formula  symmetry  system  method  remark  substitution energy E_sub [eV]
GeP  -  As replacing Ge (site 3 of 3) in a sheet, site fraction 1/18  PBEsol  -  1.22
Cr5Te8  C2/m  Mn substituting for Cr (7-fold site), 1 in 10  LDA  -  0.06
AlAs6Ga2In3  P-4m2  Ge replacing As (site 2 of 3), site fraction 1/12  LDA  -  1.09
BiPt2SbY2  R3m  Si replacing Sb, site fraction 1/4  PET-MAD-S 1.6 (machine-learned potential)  -  0.94
O9Pb3Ti2Zr  P4mm  F replacing O (site 6 of 6), site fraction 1/18  SevenNet-0 (machine-learned potential)  -  -0.59
La3O6Y  P3m1  N replacing O (site 4 of 6), site fraction 1/18  PBEsol  -  5.48
AsCu3Se4  I-42m  Si replacing As, site fraction 1/4  PBE  -  -1.14
Cu2O  Pn-3m  Mn substituting for Cu, 1 in 32  r²SCAN  -  -0.48
GaInSeTe  P1  Bi replacing Te (site 1 of 2), site fraction 1/8  r²SCAN+rVV10  doubtful: it includes the strain energy of another functional's geometry  1.54
Nb2Cr2CN  P4mm  W substituting for Nb (next to 4 C and 1 N), 1 in 8  r²SCAN+rVV10  doubtful: it includes the strain energy of another functional's geometry  1.14
Ag2AlGaO4  P-3m1  Si replacing Al, site fraction 1/4  PET-OMat-S (machine-learned potential)  -  1.65
MgO2Zn  P4/mmm  Cu replacing Zn, biaxial ε_∥ = -1.5% on (001), doping level 1/8  PET-OMat-S+D3(BJ) (machine-learned potential)  -  2.00
InN4Ti3  Pm-3m  C replacing N (next to 6 Ti), site fraction 1/16  PBEsol  -  1.52
rock-salt CTa  Fm-3m  Cl replacing C, site fraction 1/16  r²SCAN  doubtful: it includes the strain energy of another functional's geometry  2.78
MoN4Ta2W  P-6m2  Pb replacing W, site fraction 1/4  PBE  -  6.41
cuprostibite (Cu2Sb)  -  Fe replacing Cu (12-fold site), site fraction 1/16  PBEsol  doubtful: it includes the strain energy of another functional's geometry  0.35
HfS4Zr  C2/m  Bi replacing Hf, site fraction 1/6  PBE+D3(BJ)  -  4.86
SeZr  P6_3/mmc  Hf replacing Zr, site fraction 1/18  MACE-MPA-0 (machine-learned potential)  -  0.42
TiSi2  C2/c  Ge substituting for Si (12-fold site), 1 in 20  PBEsol  -  0.31
PdSSe  P2_1/c  I replacing Se, site fraction 1/8  PBEsol  -  0.77
AsSb3STe2Se3  Cm  Ti substituting for Sb (next to 2 S, 2 Se and 1 Te), 1 in 9  PBEsol  -  -1.45
TaTe4W  P-6m2  Sb replacing W, site fraction 1/4  rev-vdW-DF2  -  1.96
NiCo2S4  I41/amd  Si substituting for Co, 1 in 8  PET-OMat-S (machine-learned potential)  -  -0.35
GeSi5  P-3m1  Bi replacing Ge, site fraction 1/6  TPSS  doubtful: it includes the strain energy of another functional's geometry  1.85